First-principles data

## Hf5 Nb1 Ru4 (space group P4/mmm)
DFT (PBEsol) results
c33: 308.8 GPa
c44: 86.06 GPa
Poisson's ratio (Hill): 0.293
longitudinal sound velocity v_l (polycrystalline): 4.845 km s⁻¹
aggregate shear-wave velocity V_S: 2.623 km s⁻¹
elastic-constant Debye temperature T_D: 338.4 K

## Cu1 Hg1 O2 (space group C2/m)
HSE06 hybrid DFT results
net magnetic moment μ: 0.25 μB/atom

## Cu1 O2 Sc1, (11-20) film, approximately 10 Å thick, with Al on the outermost Sc sites
HSEsol results
theoretical minimum direct band gap: 3.606 eV

## Fe1 Ge2 Ru1 Sr1 (space group I-4m2), point defect v_Ru×, pure-element reservoirs, 25-atom supercell
r2SCAN+rVV10 results
remark: doubtful: it includes the strain energy of another functional's geometry
E_form: 1.32 eV

## Pd3 Se2 (space group Cmcm), point defect Br_Se (8-fold site), on 1 of 12 sublattice sites
optB86b-vdW results
remark: doubtful: it includes the strain energy of another functional's geometry
substitution energy E_sub: 0.24 eV

## Se2 Te5 Zn7 (space group Cm), point defect Sb_Te (site 1 of 5), on 1 of 15 sublattice sites
HSE06 hybrid DFT results
remark: doubtful: it includes the strain energy of another functional's geometry
substitution energy E_sub: 1.93 eV

## (110)-oriented As1 N2 S2 Y6 surface (space group C2/m), t_film = 5.3 Å
r2SCAN meta-GGA results
surface energy: 1.14 J/m2

## ordered Sn0.25Si0.75 (space group P3m1)
r2SCAN meta-GGA results
DOS near E_F (about ±0.4 eV): 0.078 states/eV per atom

## L12 PdCu3 (space group Pm-3m), Bi substituting for Cu, 1 in 24
BEEF-vdW results
remark: doubtful: it includes the strain energy of another functional's geometry
substitution energy E_sub: 0.41 eV

## KNaTl2O2 (space group Cm)
WC results
remark: doubtful: it includes the strain energy of another functional's geometry
ΔE_f: -1.00 eV per atom

## Ge4 Mo1 Ru1 (space group P2_1/m)
BEEF-vdW results
remark: doubtful: it includes the strain energy of another functional's geometry
ΔE_f: -0.05 eV per atom

## (10-10)-oriented C1 La3 Sb1 surface (space group P6_3/mmc), t_film = 18.1 Å
r2SCAN+SOC results
workfunction: 2.99 eV

## ordered Ga0.25Al0.75P (space group Pmm2), point defect Zn_Al (site 1 of 2), on 1 of 12 sublattice sites
PET-OMat-S (machine-learned potential) results
substitution energy E_sub: 1.14 eV

## (001)-oriented Cl1 Tl1 surface (space group Fm-3m), t_film = 19.0 Å
DFT-LDA results
remark: doubtful: it includes the strain energy of another functional's geometry
surface energy: 0.13 J/m2

## (101)-oriented Ca9 In4 surface (space group I4/m), t_film = 9.8 Å
DFT-LDA results
workfunction: 2.53 eV

## HfIr5Al4 (space group P4/mmm), (110) surface, 6.3 Å film
r2SCAN meta-GGA results
surface energy: 2.40 J/m2

## Cd1 Mg1 Te6 Zn4 (space group P3m1), point defect Ag_Zn (site 4 of 4), on 1 of 12 sublattice sites
DFT-LDA results
theoretical maximum gap around the Fermi energy: 0.700 eV
theoretical gap between the highest occupied and lowest unoccupied levels: 0.000 eV

## (10-10)-oriented Se1 Si1 Y2 surface (space group R-3m), t_film = 4.7 Å
HSE06 hybrid DFT results
remark: doubtful: it includes the strain energy of another functional's geometry
surface energy: 1.17 J/m2

## Ag2 Ca1 F8 Ge1 (space group Cmmm), point defect v_F× (3-fold site), 24-atom supercell
DFT (PBEsol) results
theoretical gap between the highest occupied and lowest unoccupied levels: 0.000 eV

## Ag2 Co5 Cu1 (space group P3m1), point defect Au_Ag (next to 6 Ag and 6 Co), doped with 12.5% gold
r2SCAN meta-GGA results
DOS near E_F (about ±0.4 eV): 0.647 states/eV per atom
spin polarization near E_F: -56.28 %
total spin magnetic moment of the cell: 36.08 Bohr magnetons
largest single-site spin moment (m_max): 1.972 Bohr magnetons

## Ca2 In1 Pd4 Sn1, (10-10) film, approximately 8 Å thick, with Eu on the outermost Ca sites
HSE06 hybrid DFT results
theoretical E_gap: 0.00 eV

## (100)-oriented C1 Hf1 Ti2 surface (space group Cmmm), t_film = 4.6 Å
r2SCAN meta-GGA results
DOS near E_F (about ±0.2 eV): 1.236 states/eV per atom

## (110)-oriented Bi1 Ir1 Th1 surface (space group F-43m), t_film = 7.2 Å
r2SCAN+SOC results
surface energy: 1.10 J/m2

## ordered K2.5Li0.5Sb (space group R-3m)
r2SCAN meta-GGA results
theoretical minimum direct band gap: 1.176 eV

## As8 Ta1 W7 (space group Cm)
vdW-DF2 results
DOS near E_F (about ±0.4 eV): 0.489 states/eV per atom

## Nb1 Rh5 Zr6 (space group C2/m), point defect Ti_Zr (next to 2 Nb and 6 Rh), on 1 of 12 sublattice sites
optB88-vdW results
DOS near E_F (about ±0.4 eV): 0.789 states/eV per atom

## Cu5 Pt7 (space group P4mm), point defect Ni_Pt (site 4 of 7), doped with 7.14% nickel
r2SCAN-L results
DOS near E_F (about ±0.4 eV): 0.980 states/eV per atom
spin polarization near E_F: -9.86 %
total spin magnetic moment of the cell: 2.202 Bohr magnetons
largest single-site spin moment (m_max): 0.784 Bohr magnetons

## (010)-oriented Hf1 Mg1 O6 Y2 surface (space group P2_1/c), t_film = 11.3 Å
HSE06 hybrid DFT results
average distance from each atom to its closest neighbor: 2.070 Å
slab thickness between the outermost nuclei: 10.16 Å
shortest interatomic distance: 1.934 Å

## Cu1 Pt2 Y1 (space group P4/mmm), point defect Fe_Pt, on 1 of 16 sublattice sites
HSE06 hybrid DFT results
remark: doubtful: the cell isn't fully relaxed
DOS near E_F (about ±0.4 eV): 0.160 states/eV per atom
spin polarization near E_F: -6.23 %
total spin magnetic moment of the cell: 2.213 Bohr magnetons
largest single-site spin moment (m_max): 3.090 Bohr magnetons

## Ag2Pd4Al (space group P1)
DFT (PBEsol) results
atomic volume: 15.0 Å^3/atom

## Hf2 S1 Se7 Ta2 (space group P3m1), point defect Nb_Ta (next to 3 S and 3 Se), on 1 of 6 sublattice sites
rVV10 results
substitution energy E_sub: -0.16 eV

## Ge1 Mg2 O4 (space group Pbam)
LAK results
remark: doubtful: it includes the strain energy of another functional's geometry
ΔE_f: -2.56 eV per atom